Si0.5Ge0.5(100)-(2×1), with one H on each dimer atom, C atom (in CH3; bonded to 3 H, and to Si of the surface) of reacted CH2 (turned into CH3 (with H from the slab, on Si)), coverage 0.82 per nm² by PBEsol ΔSCF on r2SCAN+rVV10 geometries (remark: one random arrangement of the alloy; other products may be lower) => binding energy Eb of the carbon 1s level with respect to the vacuum level of the surface without adsorbates (calibrated to one measured line) 288.78 eV
bare Ru(0001), C atom (in C10H10ClHf; bonded to H, 2 C and Hf, and to Ru of the surface; one of 2 alike) of reacted HfCp2Cl2 (split into C10H10ClHf (on Ru) and Cl (on Ru)), coverage 0.99 per nm² by PBEsol ΔSCF on r2SCAN+rVV10 geometries (remark: its lab check passed, but had no case like this; other products may be lower) => C 1s core-electron binding energy (CEBE) from EF on a scale anchored to one measured line 284.66 eV
α-cristobalite SiO2(101) slab with single (Q3) silanols at a coverage of 4.9 nm⁻², C atom (in C2H6Al; bonded to 3 H and Al; one of 2 alike) of the adsorbed product of the step O-SiMe3* + AlMe3 → O-AlMe2* + SiMe4 (earlier: SiMe3(NMe2) binds at O-H and loses NMe2 as HNMe2), θ = 0.61 nm⁻² by PBEsol ΔSCF on r2SCAN+rVV10 geometries (remark: its lab check passed, but had no case like this; the product may have lower forms) => binding energy Eb of the carbon 1s level with respect to the vacuum level of the surface without adsorbates (calibrated to one measured line) 289.16 eV
bare α-Al2O3(0001), C atom (bonded to H and 2 C, and to Al of the surface) of intact adsorbed pyrrole, coverage 0.73 per nm² by PBEsol ΔSCF on r2SCAN+rVV10 geometries => binding energy Eb of the carbon 1s level with respect to the vacuum level of the surface without adsorbates (calibrated to one measured line) 290.35 eV
clean m-ZrO2(-111), C atom (in C2H3O2; bonded to 2 O and C) of reacted acetic acid (split into C2H3O2 (on Zr) and H (on O)), θ = 0.75 nm⁻² by HSE06 ΔSCF on r2SCAN+rVV10 geometries (remark: its lab check passed, but had no case like this; other products may be lower; less sure, as electrons probably drifted into a level that the hole pulls down) => binding energy Eb of the carbon 1s level with respect to the vacuum level of the surface without adsorbates (calibrated to one measured line) 294.22 eV
clean Cu(111) surface, C atom (bonded to H and 2 C) of intact adsorbed acetylacetone (enol), θ = 1.14 nm⁻² by PBEsol ΔSCF on r2SCAN+rVV10 geometries (remark: its lab check passed, but had no case like this) => C 1s core-electron binding energy (CEBE) from EF on a scale anchored to one measured line 284.34 eV
Ir(111), with a quarter layer of O in fcc hollows (2×2), C atom (in C10H28N5Ta; bonded to 3 H and N; one of 9 alike) of reacted Ta(NMe2)5 (split into C10H28N5Ta (on Ir and O) and 2 × H (on Ir)), coverage 0.98 per nm² by r2SCAN ΔSCF on r2SCAN+rVV10 geometries (remark: its lab check passed, but had no case like this; other products may be lower) => C 1s core-electron binding energy (CEBE) from EF on a scale anchored to one measured line 285.56 eV
bare NiAl (110) substrate, C atom (bonded to 3 H and N; C-N 1.48 Å; one of 5 alike) of intact adsorbed Al(NMe2)3, θ = 1.08 nm⁻² by PBEsol ΔSCF on r2SCAN+rVV10 geometries (remark: its lab check passed, but had no case like this) => C 1s core-electron binding energy (CEBE) from EF on a scale anchored to one measured line 285.35 eV
hydroxylated monoclinic HfO2(-111), with 2.3 terminal OH and 2.3 bridging OH per nm², C atom (in CHO2; bonded to H and 2 O) of reacted HCOOH (split into CHO2 (on Hf) and H (on O)), coverage 0.76 per nm² by r2SCAN ΔSCF on r2SCAN+rVV10 geometries (remark: its lab check passed, but had no case like this; other products may be lower; less sure, as electrons probably drifted into a level that the hole pulls down) => binding energy Eb of the carbon 1s level with respect to the vacuum level of the surface without adsorbates (calibrated to one measured line) 293.92 eV
clean C54-TiSi2(001), C atom (in C4H10N; bonded to 3 H and C, and to Ti of the surface) of reacted Ta(NtBu)(NEt2)3 (split into C12H29N3Ta (on Si and Ti) and C4H10N (on Si and Ti)), θ = 0.64 nm⁻² by RPBE ΔSCF on r2SCAN+rVV10 geometries (remark: its lab check passed, but had no case like this; the thin slab distorts; the surface is metastable, as it has a lower form; other products may be lower) => C 1s core-electron binding energy (CEBE) from EF on a scale anchored to one measured line 285.26 eV
OH-terminated amorphous InGaZnO4 (6.9 OH nm⁻²), C atom (in a molecule with no bond to the surface; bonded to H, 2 C and Ru; one of 8 alike) of intact adsorbed Ru(EtCp)2, θ = 0.86 nm⁻² by HSE06 ΔSCF on r2SCAN+rVV10 geometries (remark: its lab check passed, but had no case like this; one small patch, and a learned potential made the glass; the surface is metastable, as it has a lower form) => binding energy Eb of the carbon 1s level with respect to the vacuum level of the surface without adsorbates (calibrated to one measured line) 289.38 eV
gaseous bis(tert-butylimido)bis(dimethylamido)tungsten (W(NtBu)2(NMe2)2), C atom (bonded to 3 H and C; one of 6 alike), isolated molecular species by r2SCAN ΔSCF on r2SCAN+rVV10 geometries (remark: its lab check passed, but lacked some of these elements) => EB(C 1s) (E_vac = 0, calibrated to one experimental line) 289.85 eV, EB(C 1s) − EB(C 1s of C bonded to 4 H in gas-phase CH4) -1.00 eV, C 1s CLS in the initial-state approximation, relative to C bonded to 4 H in an isolated CH4 molecule 0.09 eV, final-state term of ΔBE(C 1s) vs. gas-phase CH4 (reference C bonded to 4 H) -1.09 eV